Calculated properties

OFR2 run on V₂Mn₃Co (R3̄m, No. 166) finished: D(E) averaged from about 0.2 eV below to about 0.2 eV above EF = 1.149 states/eV per atom